Formula	Space group	Case	Functional	Remark	Result
Y$_{2}$In$_{2}$Se$_{3}$S$_{3}$	P1, no. 1	-	SevenNet-0 (machine-learned potential)	-	transverse elastic wave velocity in the polycrystal 1.664 km/s; Debye temperature derived from elastic moduli 188.0 K
MgPtIn	F-43m, no. 216	-	r²SCAN+rVV10+SOC	-	DOS near E$_{F}$ (about ±0.4 eV) 0.417 states/eV per atom
Ta$_{5}$NbC$_{4}$	P4/m, no. 83	at 1.5 GPa	DFT (r2SCAN)	-	atomic volume 12 Å^3/atom
Na$_{2}$CuAg$_{3}$Cl$_{6}$	C2, no. 5	-	DFT (PBEsol)	-	calculated density 3.573 g/cm3; mean NN distance 2.453 Å; lattice parameter along the a axis 12.57 Å; unit cell dimension b 6.024 Å; lattice constant c 8.144 Å; conventional unit cell angle β 103.3 deg
YHBr$_{2}$	P6$_{3}$/mmc, no. 194	(0001)-plane biaxial strain: -2.4%	B3PW91	-	theoretical band gap 4.9 eV
TiMoS$_{3}$Se	P3m1, no. 156	-	r²SCAN+D3(BJ)	without LO-TO splitting	highest Γ-point phonon frequency 428 cm⁻¹
NaN3	R-3m	started as R-3m	DFT (PBEsol)	-	atomic volume 15 Å^3/atom
V$_{4}$AuSiC$_{2}$	P-6m2, no. 187	-	DFT (r2SCAN)	-	ab-plane electron-phonon resistivity at room temperature 36.00 μΩ·cm; phonon-limited electrical resistivity ρ$_{c}$ at room temperature 52.67 μΩ·cm; λ$_{ep}$ 0.446; electron mean free path at room temperature 3.712 nm